Relaxed structures from a DFT study of interstitial H near the interface of Al2O3 on cation-terminated In0.5Ga0.5As(001)

They can include metastable forms and reference structures, such as a clean host or a free molecule. Learned potentials proposed many of the starting structures, and made any amorphous part.

A periodic cell (Al58As48Ga28H3In28O98, net moment 1 μB), relaxed in r2SCAN:
263
Lattice="11.849 0 0 0 11.7451 0 0.4268 0.5867 31.418" pbc="T T T"
In 6.53 5.643 0.021
In 0.466 0.129 0.061
Ga 9.101 3.151 0.103
O 7.884 10.615 0.135
Ga 2.67 3.324 0.244
In 11.439 6.616 0.274
In 6.138 0.079 0.461
Ga 2.911 9.184 0.857
Ga 8.981 9.291 0.852
As 4.393 4.752 1.515
As 7.659 1.825 1.659
As 10.267 4.723 1.662
As 7.542 7.48 1.743
As 1.691 1.677 1.825
As 1.557 7.478 1.828
As 10.558 10.792 1.885
As 4.43 10.639 2.006
In 0.059 3.226 3.119
In 5.933 3.28 3.078
Ga 9.031 0.376 3.223
Ga 3.116 6.091 3.187
Ga 8.892 6.085 3.242
In 6.008 8.971 3.282
In 0.091 9.124 3.315
Ga 3.015 0.355 3.395
As 1.704 4.639 4.627
As 7.649 10.546 4.617
As 4.474 1.804 4.713
As 10.322 1.845 4.713
As 7.533 4.638 4.691
As 4.347 7.596 4.729
As 10.307 7.579 4.67
As 1.697 10.551 4.792
In 6.048 0.247 6.125
In 0.106 6.126 6.104
Ga 8.968 9.079 6.126
In 11.899 0.312 6.163
Ga 3.051 3.22 6.153
Ga 8.934 3.233 6.179
In 5.987 6.139 6.171
Ga 3.037 9.079 6.225
As 7.603 1.728 7.632
As 1.685 1.756 7.621
As 4.396 4.669 7.639
As 10.337 4.689 7.607
As 1.662 7.588 7.634
As 7.595 7.633 7.611
As 10.315 10.545 7.609
As 4.434 10.556 7.626
Ga 3.049 0.274 9.073
Ga 8.966 0.26 9.091
In 6.005 3.2 9.099
In 11.919 3.21 9.092
Ga 3.031 6.125 9.09
Ga 8.977 6.161 9.059
In 5.997 9.076 9.11
In 11.897 9.062 9.078
As 7.62 4.698 10.533
As 1.659 10.54 10.511
As 4.41 1.728 10.559
As 10.333 1.727 10.559
As 1.661 4.684 10.566
As 4.405 7.566 10.553
As 10.331 7.581 10.571
As 7.601 10.543 10.565
Ga 2.995 9.035 11.947
In 11.927 0.238 12.021
In 6.041 0.3 12.041
Ga 3.032 3.202 11.995
Ga 8.984 3.239 12.001
In 6.027 6.13 12.048
Ga 8.943 9.042 12.007
In 11.927 6.125 12.079
As 4.382 10.486 13.35
As 1.67 1.743 13.454
As 7.627 1.827 13.487
As 4.411 4.639 13.476
As 1.657 7.642 13.528
As 7.622 7.589 13.54
As 10.29 10.509 13.454
As 10.359 4.625 13.553
Ga 3.063 11.957 14.784
Ga 8.99 0.303 14.882
Ga 3.047 6.117 14.906
In 5.971 9.129 14.891
In 5.956 3.186 15.02
Ga 8.998 6.098 15.02
In 11.783 9.013 14.995
In 11.954 3.135 15.05
As 4.499 1.441 16.344
As 1.591 10.616 16.252
As 7.412 10.813 16.276
As 1.793 4.633 16.424
As 4.48 7.546 16.373
As 10.411 1.529 16.509
As 7.66 4.551 16.508
As 10.316 7.531 16.608
Ga 8.715 9.179 17.45
Ga 2.955 9.067 17.504
Ga 3.071 2.882 17.62
In 6.442 6.468 17.768
Ga 8.898 2.808 17.961
In 11.636 5.425 18.02
In 0.489 0.412 18.077
O 1.688 7.657 18.249
In 6.1 0.411 18.302
O 7.371 8.201 18.381
H 2.344 6.952 18.549
O 1.618 2.123 18.607
O 7.874 1.523 18.925
O 4.319 3.382 18.935
H 9.729 3.74 18.922
O 3.049 9.996 19.033
O 8.751 10.201 19.103
O 3.424 6.13 19.514
O 4.36 0.754 19.615
Al 0.986 8.354 19.728
O 5.828 10.355 19.713
O 0.785 4.648 19.806
Al 4.602 4.885 19.765
O 6.1 5.864 19.778
O 11.347 9.249 19.773
Al 7.256 9.334 19.754
O 11.691 11.702 19.998
Al 1.191 2.962 20.1
Al 10.174 10.666 20.11
Al 4.101 10.817 20.136
Al 4.41 2.292 20.575
Al 8.047 1.515 20.743
O 11.904 7.089 20.657
O 11.492 2.505 20.812
O 6.312 2.261 20.892
O 2.302 8.35 20.918
Al 3.189 6.877 21.046
O 9.605 0.534 21.104
O 2.639 2.955 21.108
O 7.23 8.245 21.193
Al 0.545 5.553 21.271
Al 6.255 6.739 21.347
O 4.78 4.087 21.36
Al 10.931 8.431 21.441
O 8.612 3.144 21.484
O 9.56 9.651 21.471
Al 11.452 0.848 21.623
O 3.248 10.665 21.799
Al 10.34 3.319 21.934
Al 6.767 3.73 21.903
O 7.378 11.976 21.923
O 2.211 5.697 21.998
O 4.632 6.982 22.011
O 4.343 1.263 22.183
O 10.991 4.964 22.197
O 1.275 0.952 22.386
Al 3.126 4.105 22.445
O 6.984 5.476 22.355
Al 2.179 9.313 22.423
O 9.861 7.446 22.498
Al 8.454 8.618 22.534
O 0.347 9.157 22.498
Al 6.02 1.135 22.612
Al 9.004 11.52 22.803
Al 2.913 12.152 22.807
O 10.88 11.501 23.056
O 11.048 2.384 23.261
O 6.564 2.743 23.356
Al 10.303 6.059 23.476
O 1.634 3.789 23.598
O 2.888 8.129 23.597
O 4.202 4.781 23.706
O 8.541 10.015 23.708
Al 1.069 2.097 23.788
Al 3.826 6.591 23.823
Al 11.847 10.298 23.837
O 8.865 1.211 23.942
O 7.597 7.729 23.858
Al 7.303 6.02 24.05
O 1.824 10.373 24.063
O 8.982 5.209 24.239
O 6.196 0.503 24.377
O 2.825 1.329 24.352
O 11.777 6.396 24.421
Al 7.362 1.815 24.603
Al 1.206 5.139 24.729
O 5.294 6.837 24.757
Al 10.342 1.705 24.891
Al 2.422 9.005 25.072
Al 8.182 8.974 25.126
O 12.121 1.467 25.228
O 2.652 5.976 25.249
O 11.041 9.589 25.231
Al 5.074 4.68 25.251
O 6.833 4.819 25.256
O 6.366 9.578 25.411
O 9.488 7.598 25.562
Al 8.568 4.167 25.714
Al 11.42 7.804 25.702
O 10.264 3.383 25.783
Al 3.716 1.492 25.881
Al 5.413 8.189 25.91
Al 6.095 11.263 25.851
O 4.657 3.052 25.968
O 7.853 2.55 26.075
O 1.264 8.34 26.195
O 3.741 8.787 26.201
O 9.769 0.523 26.267
O 1.06 4.33 26.307
O 4.59 11.832 26.539
O 8.61 9.729 26.715
Al 10.303 10.534 26.703
Al 0.763 1.07 26.84
O 4.554 5.381 26.91
Al 2.644 5.13 27.023
O 11.164 6.589 27.044
O 2.416 1.516 27.122
Al 11.444 3.688 27.091
Al 9.398 6.675 27.061
O 6.599 7.496 27.086
O 12.114 11.197 27.062
O 6.964 12.078 27.206
O 8.753 5.062 27.26
Al 8.481 1.295 27.365
Al 2.617 8.126 27.583
Al 4.88 3.683 27.741
O 11.571 2.09 27.867
O 1.94 6.481 27.977
Al 7.648 8.856 28.049
Al 5.624 6.352 28.127
O 3.125 3.833 28.211
O 10.839 9.468 28.211
Al 12.13 6.229 28.445
O 4.188 7.59 28.387
Al 5.433 12.126 28.358
O 4.933 2.112 28.474
O 8.834 2.68 28.54
O 6.295 4.631 28.471
O 8.882 7.481 28.476
O 6.075 9.729 28.452
Al 12.225 10.437 28.62
Al 8.039 4.234 28.723
O 11.771 4.518 28.686
O 1.974 9.547 28.68
Al 3.099 1.974 28.76
O 9.25 12.062 28.814
O 3.728 11.92 29.147
Al 10.565 1.437 29.223
Al 5.203 8.582 29.433
Al 10.01 8.493 29.466
O 8.454 9.518 29.532
O 6.19 7.127 29.748
O 11.452 7.204 29.678
O 11.758 11.793 29.717
Al 3.035 10.491 29.761
Al 8.089 11.177 29.793
O 6.534 12.049 29.834
O 1.733 2.15 29.914
Al 0.65 3.555 30.022
O 8.337 4.763 30.437
O 10.902 2.697 30.568
O 4.182 9.392 30.584
H 4.134 3.264 30.689
O 1.5 4.67 31.07
O 10.47 8.825 31.187
O 2.138 10.791 31.243

A periodic cell (Al58As48Ga28H3In28O98, charge -1), relaxed in r2SCAN:
263
Lattice="11.849 0 0 0 11.7451 0 0.4268 0.5867 31.418" pbc="T T T"
In 6.548 5.626 0.024
In 0.466 0.121 0.055
Ga 9.116 3.139 0.1
O 7.892 10.607 0.12
Ga 2.673 3.315 0.235
In 11.453 6.612 0.266
In 6.151 0.077 0.447
Ga 8.991 9.287 0.837
Ga 2.924 9.188 0.863
As 4.399 4.749 1.509
As 7.666 1.823 1.655
As 10.278 4.722 1.654
As 7.553 7.479 1.735
As 1.694 1.676 1.819
As 1.567 7.479 1.826
As 10.562 10.789 1.879
As 4.445 10.648 2.001
In 0.071 3.231 3.118
In 5.942 3.283 3.076
Ga 9.039 0.377 3.221
Ga 3.129 6.095 3.183
Ga 8.906 6.09 3.235
In 6.022 8.977 3.275
In 0.099 9.127 3.312
Ga 3.026 0.364 3.389
As 1.715 4.649 4.621
As 7.656 10.554 4.614
As 4.483 1.811 4.709
As 10.33 1.853 4.704
As 7.545 4.646 4.68
As 4.356 7.608 4.719
As 10.316 7.585 4.666
As 1.706 10.562 4.781
In 6.059 0.259 6.127
Ga 3.062 3.232 6.15
In 0.122 6.14 6.105
Ga 8.978 9.089 6.124
In 11.911 0.325 6.157
Ga 8.945 3.244 6.175
In 6.003 6.156 6.16
Ga 3.047 9.097 6.22
As 7.612 1.747 7.627
As 1.693 1.772 7.614
As 4.409 4.691 7.62
As 10.355 4.699 7.598
As 1.669 7.615 7.628
As 7.605 7.646 7.605
As 4.44 10.572 7.623
As 10.325 10.561 7.595
Ga 3.055 0.296 9.076
Ga 8.98 0.279 9.085
In 6.013 3.229 9.093
In 11.932 3.224 9.1
Ga 3.05 6.152 9.074
Ga 9 6.178 9.052
In 6.006 9.094 9.11
In 11.902 9.09 9.084
As 4.408 1.768 10.546
As 1.683 4.718 10.541
As 7.649 4.711 10.513
As 4.415 7.584 10.547
As 1.662 10.57 10.514
As 7.615 10.566 10.547
As 10.35 1.733 10.559
As 10.338 7.605 10.566
Ga 2.993 9.051 11.948
In 6.057 0.342 12.009
Ga 9 3.248 12.004
Ga 3.045 3.257 11.999
In 6.081 6.168 12.027
Ga 8.947 9.069 12.014
In 11.943 0.264 12.057
In 11.964 6.16 12.065
As 4.382 10.544 13.293
As 4.487 4.668 13.448
As 1.651 1.838 13.469
As 7.635 1.833 13.481
As 10.359 4.689 13.511
As 7.625 7.634 13.543
As 1.652 7.679 13.538
As 10.311 10.506 13.467
Ga 3.056 12.004 14.727
Ga 8.982 0.292 14.883
Ga 3.174 6.213 14.85
In 5.972 9.219 14.862
Ga 9.068 6.176 15.045
In 6.018 3.231 15.055
In 11.835 3.179 15.076
In 11.716 8.97 15.081
As 1.996 4.492 16.219
As 1.557 10.701 16.172
As 4.577 1.374 16.29
As 7.478 10.762 16.32
As 4.478 7.702 16.352
As 10.363 1.54 16.52
As 7.759 4.587 16.465
As 10.405 7.408 16.722
Ga 8.728 9.028 17.47
Ga 2.817 9.104 17.453
Ga 3.126 2.718 17.604
In 6.317 6.342 17.738
H 4.945 5.051 17.839
In 0.448 0.427 18.046
Ga 8.869 2.825 17.982
O 1.521 7.891 18.157
In 1.584 5.848 18.278
O 7.314 8.111 18.343
In 6.086 12.074 18.32
O 1.6 2.12 18.582
O 7.838 1.496 18.921
O 4.213 3.201 19.018
H 9.637 3.669 19.029
O 2.69 9.986 19.115
O 8.702 10.107 19.135
O 3.337 6.002 19.549
O 4.327 0.643 19.626
Al 4.682 4.823 19.563
O 5.668 10.175 19.647
Al 1.191 8.671 19.698
Al 7.172 9.233 19.711
O 0.804 4.648 19.807
O 11.401 9.316 19.818
O 6.101 5.902 19.851
O 11.64 11.75 19.959
Al 1.186 2.949 20.094
Al 10.149 10.646 20.106
Al 3.974 10.723 20.123
Al 4.362 2.225 20.585
O 12.051 7.155 20.639
Al 8.028 1.499 20.742
O 11.488 2.515 20.812
O 6.279 2.201 20.898
O 2.418 8.338 20.974
O 9.588 0.524 21.112
O 2.602 2.903 21.146
Al 3.197 6.813 21.071
O 7.23 8.233 21.21
O 4.78 4.074 21.297
Al 0.53 5.591 21.258
Al 6.251 6.723 21.394
Al 11.008 8.427 21.405
O 8.581 3.123 21.483
O 9.603 9.651 21.502
Al 11.429 0.849 21.614
O 3.221 10.645 21.824
Al 10.314 3.32 21.914
Al 6.676 3.718 21.882
O 7.362 11.931 21.91
O 2.2 5.672 22.03
O 4.622 6.954 22.056
O 4.322 1.232 22.194
O 10.988 4.964 22.172
O 1.251 0.92 22.395
Al 3.137 4.086 22.422
O 6.974 5.441 22.386
O 9.908 7.438 22.475
Al 8.489 8.6 22.514
O 0.39 9.159 22.513
Al 2.212 9.274 22.477
Al 6.009 1.104 22.59
Al 8.998 11.485 22.789
Al 2.892 12.133 22.82
O 10.873 11.5 23.075
O 11.028 2.384 23.251
O 6.533 2.72 23.345
Al 10.323 6.051 23.461
O 1.637 3.767 23.61
O 4.211 4.751 23.699
O 2.901 8.112 23.663
O 8.538 9.99 23.711
Al 1.054 2.089 23.774
Al 3.831 6.563 23.824
O 7.617 7.694 23.848
Al 11.86 10.297 23.837
O 8.847 1.184 23.933
Al 7.346 5.983 24.047
O 1.837 10.365 24.109
O 9.015 5.188 24.244
O 6.188 0.479 24.37
O 2.815 1.316 24.357
O 11.789 6.379 24.424
Al 7.347 1.801 24.583
Al 1.214 5.113 24.726
O 5.283 6.8 24.787
Al 10.334 1.671 24.864
Al 8.181 8.946 25.116
Al 2.427 9.002 25.118
O 12.112 1.45 25.216
Al 5.085 4.684 25.249
O 11.053 9.568 25.228
O 6.852 4.801 25.262
O 2.663 5.935 25.265
O 6.361 9.548 25.413
O 9.495 7.579 25.563
Al 8.578 4.138 25.711
Al 11.428 7.783 25.699
O 10.26 3.346 25.785
Al 6.095 11.24 25.839
Al 3.719 1.483 25.87
Al 5.409 8.162 25.92
O 4.662 3.044 25.969
O 7.848 2.522 26.065
O 1.267 8.317 26.226
O 3.746 8.771 26.247
O 9.77 0.494 26.256
O 1.055 4.311 26.312
O 4.593 11.82 26.535
O 8.609 9.701 26.71
Al 10.305 10.508 26.69
Al 0.765 1.052 26.823
O 4.563 5.363 26.928
Al 2.647 5.105 27.02
O 11.167 6.567 27.043
O 2.418 1.498 27.115
Al 11.441 3.662 27.085
Al 9.404 6.651 27.057
O 6.595 7.476 27.102
O 12.121 11.178 27.059
O 6.966 12.049 27.202
Al 8.483 1.269 27.347
O 8.763 5.036 27.26
Al 2.619 8.096 27.61
Al 4.885 3.665 27.737
O 11.577 2.067 27.865
O 1.944 6.449 27.991
Al 7.65 8.832 28.045
Al 5.625 6.329 28.142
O 3.127 3.809 28.21
O 10.841 9.451 28.206
Al 5.434 12.109 28.345
Al 12.13 6.202 28.442
O 4.186 7.56 28.424
O 4.937 2.094 28.474
O 8.842 2.653 28.535
O 6.303 4.608 28.483
O 8.888 7.457 28.473
O 6.081 9.709 28.462
Al 12.225 10.421 28.617
Al 3.101 1.955 28.75
Al 8.048 4.21 28.72
O 11.762 4.493 28.684
O 1.971 9.525 28.699
O 9.251 12.037 28.802
O 3.729 11.9 29.138
Al 10.56 1.419 29.212
Al 5.211 8.564 29.445
Al 10.015 8.474 29.459
O 8.458 9.495 29.531
O 11.454 7.182 29.674
O 11.755 11.776 29.717
O 6.203 7.111 29.759
Al 3.038 10.477 29.765
Al 8.086 11.155 29.777
O 6.535 12.033 29.825
O 1.741 2.132 29.914
Al 0.655 3.535 30.013
O 8.352 4.744 30.433
O 10.908 2.676 30.566
O 4.191 9.385 30.592
H 4.145 3.261 30.685
O 1.502 4.655 31.058
O 10.484 8.819 31.177
O 2.15 10.791 31.249

A periodic cell (Al58As48Ga28H3In28O98, charge +1), relaxed in r2SCAN:
263
Lattice="11.849 0 0 0 11.7451 0 0.4268 0.5867 31.418" pbc="T T T"
In 6.544 5.631 0.017
In 0.489 0.098 0.068
Ga 9.112 3.131 0.103
O 7.914 10.598 0.141
Ga 2.688 3.309 0.249
In 11.447 6.603 0.279
In 6.157 0.053 0.463
Ga 2.934 9.152 0.858
Ga 9.003 9.273 0.866
As 4.407 4.741 1.517
As 7.671 1.807 1.661
As 10.278 4.706 1.664
As 7.556 7.465 1.748
As 1.707 1.662 1.829
As 1.569 7.458 1.835
As 10.579 10.776 1.895
As 4.445 10.62 2.005
In 0.074 3.214 3.12
In 5.948 3.267 3.077
Ga 9.046 0.365 3.227
Ga 3.129 6.077 3.193
Ga 8.906 6.07 3.245
In 6.024 8.959 3.286
In 0.112 9.109 3.323
Ga 3.032 0.342 3.395
As 1.714 4.63 4.636
As 7.662 10.538 4.625
As 4.487 1.796 4.718
As 10.334 1.839 4.717
As 7.545 4.626 4.695
As 4.359 7.589 4.735
As 10.321 7.568 4.677
As 1.713 10.544 4.798
In 6.062 0.243 6.129
In 0.12 6.123 6.115
Ga 8.984 9.072 6.128
In 11.913 0.308 6.161
Ga 3.064 3.214 6.155
Ga 8.946 3.227 6.183
In 6 6.133 6.169
Ga 3.054 9.077 6.23
As 7.614 1.726 7.645
As 1.694 1.754 7.628
As 4.407 4.67 7.644
As 10.346 4.686 7.618
As 1.675 7.594 7.646
As 7.607 7.628 7.615
As 10.329 10.546 7.613
As 4.445 10.558 7.639
Ga 3.058 0.279 9.08
Ga 8.981 0.258 9.093
In 6.012 3.204 9.101
In 11.931 3.208 9.095
Ga 3.047 6.132 9.091
Ga 8.986 6.162 9.063
In 6.014 9.077 9.11
In 11.915 9.078 9.085
As 7.623 4.704 10.545
As 1.666 10.56 10.538
As 4.41 1.742 10.57
As 10.347 1.722 10.572
As 1.668 4.697 10.565
As 4.421 7.577 10.566
As 10.343 7.592 10.572
As 7.617 10.541 10.575
In 6.051 0.307 12.026
Ga 3.031 3.225 11.995
Ga 8.99 3.237 11.992
Ga 8.965 9.046 12.012
Ga 3.01 9.051 11.951
In 11.943 0.263 12.059
In 6.04 6.144 12.063
In 11.942 6.146 12.07
As 4.394 10.507 13.359
As 1.661 1.814 13.494
As 7.632 1.829 13.484
As 10.371 4.637 13.538
As 4.404 4.662 13.489
As 1.674 7.652 13.535
As 10.306 10.502 13.484
As 7.656 7.59 13.566
Ga 3.075 12.01 14.756
Ga 8.995 0.316 14.876
Ga 3.037 6.125 14.927
In 6.002 9.149 14.878
In 5.961 3.199 14.995
Ga 9.008 6.052 15.024
In 11.817 9.014 15.013
In 11.939 3.219 15.104
As 1.593 10.691 16.226
As 4.485 1.493 16.338
As 7.448 10.803 16.287
As 4.517 7.559 16.372
As 10.377 1.584 16.501
As 7.659 4.538 16.512
As 1.724 4.762 16.509
As 10.341 7.495 16.634
Ga 2.922 9.063 17.391
Ga 8.753 9.182 17.485
Ga 3.044 2.944 17.6
In 6.494 6.476 17.76
In 0.428 0.493 18.033
Ga 8.895 2.834 17.998
In 6.09 0.427 18.267
In 0.266 6.232 18.279
O 1.713 7.835 18.261
O 7.4 8.205 18.387
O 1.623 2.141 18.577
H 2.987 6.538 18.807
O 7.856 1.525 18.926
O 4.313 3.404 18.923
H 9.654 3.733 19.014
O 2.836 10.028 19.078
O 8.765 10.216 19.112
O 4.352 0.745 19.606
O 3.439 6.136 19.575
Al 1.395 8.978 19.577
O 0.779 4.668 19.732
O 5.743 10.284 19.665
Al 4.675 4.849 19.789
O 6.092 5.894 19.777
Al 7.243 9.341 19.756
O 11.541 9.34 19.771
O 11.695 11.776 19.977
Al 1.17 2.984 20.057
Al 10.224 10.67 20.113
Al 4.061 10.823 20.134
O 11.795 6.974 20.45
Al 4.39 2.287 20.583
Al 8.037 1.503 20.74
O 11.492 2.533 20.814
O 6.302 2.293 20.896
O 2.294 8.359 20.966
O 9.6 0.519 21.112
O 2.611 2.946 21.085
Al 0.475 5.526 21.229
Al 3.121 6.888 21.161
O 7.241 8.248 21.187
Al 11.039 8.367 21.318
O 4.725 4.092 21.371
Al 6.265 6.748 21.368
O 9.64 9.557 21.381
O 8.611 3.121 21.513
Al 11.457 0.872 21.642
O 3.23 10.656 21.796
Al 6.829 3.709 21.942
O 7.361 11.972 21.91
Al 10.339 3.306 21.956
O 2.143 5.661 21.972
O 4.622 6.936 21.999
O 4.339 1.256 22.175
O 10.989 4.934 22.229
O 1.284 0.944 22.391
Al 3.095 4.087 22.447
O 6.974 5.462 22.36
O 9.944 7.418 22.462
Al 8.546 8.582 22.486
O 0.366 9.091 22.495
Al 2.179 9.303 22.484
Al 6.012 1.122 22.631
Al 9.008 11.532 22.807
Al 2.914 12.147 22.807
O 10.889 11.464 23.029
O 11.052 2.328 23.249
O 6.556 2.722 23.379
Al 10.302 6.057 23.497
O 1.641 3.761 23.614
O 2.907 8.088 23.606
O 4.191 4.754 23.725
O 8.59 9.993 23.651
Al 1.078 2.07 23.804
O 7.661 7.712 23.814
Al 11.823 10.237 23.816
O 8.865 1.198 23.949
Al 3.851 6.56 23.904
Al 7.268 6.03 24.072
O 1.815 10.326 24.069
O 8.97 5.198 24.239
O 6.198 0.475 24.379
O 2.834 1.286 24.363
O 11.787 6.371 24.436
Al 7.361 1.787 24.627
Al 1.21 5.119 24.743
O 5.37 6.857 24.716
Al 10.347 1.685 24.909
Al 2.427 8.97 25.09
Al 8.22 8.957 25.088
O 12.126 1.45 25.238
Al 5.094 4.54 25.242
O 6.832 4.777 25.244
O 11.046 9.557 25.232
O 2.655 5.969 25.26
O 6.402 9.555 25.383
O 9.509 7.565 25.553
Al 8.577 4.15 25.709
Al 11.431 7.773 25.713
O 10.28 3.368 25.777
Al 3.721 1.417 25.898
Al 5.446 8.18 25.908
Al 6.114 11.226 25.856
O 4.687 2.956 25.974
O 7.87 2.531 26.083
O 1.274 8.311 26.211
O 3.761 8.744 26.194
O 9.777 0.5 26.267
O 1.08 4.298 26.313
O 4.599 11.762 26.545
O 8.626 9.703 26.692
Al 10.316 10.508 26.706
Al 0.768 1.04 26.85
O 4.573 5.317 26.87
Al 2.661 5.093 27.035
O 2.426 1.469 27.133
Al 11.456 3.664 27.097
Al 9.409 6.649 27.059
O 11.174 6.557 27.052
O 6.619 7.462 27.072
O 12.122 11.166 27.062
O 6.977 12.056 27.201
O 8.755 5.039 27.257
Al 8.494 1.273 27.377
Al 2.63 8.085 27.591
Al 4.898 3.632 27.75
O 11.577 2.063 27.869
O 1.952 6.443 27.984
Al 7.661 8.834 28.033
Al 5.641 6.311 28.106
O 3.147 3.793 28.21
O 10.846 9.442 28.211
O 4.206 7.538 28.373
O 6.069 9.696 28.416
Al 5.448 12.071 28.368
O 4.948 2.063 28.482
O 8.84 2.657 28.546
O 6.302 4.595 28.466
Al 12.14 6.2 28.456
O 8.893 7.461 28.468
Al 0.389 10.403 28.622
Al 8.05 4.21 28.726
O 11.785 4.487 28.691
O 1.987 9.508 28.68
Al 3.115 1.93 28.772
O 9.271 12.038 28.815
Al 10.589 1.406 29.235
O 3.74 11.878 29.152
Al 5.217 8.544 29.416
Al 10.015 8.469 29.467
O 8.454 9.495 29.521
O 6.212 7.096 29.73
O 11.46 7.181 29.682
O 11.779 11.763 29.719
Al 3.046 10.45 29.765
Al 8.117 11.154 29.803
O 6.551 12 29.836
O 1.746 2.12 29.918
Al 0.665 3.528 30.032
O 8.349 4.745 30.436
O 10.917 2.671 30.574
O 4.198 9.349 30.577
H 4.15 3.245 30.692
O 1.517 4.646 31.071
O 10.477 8.809 31.185
O 2.155 10.755 31.247
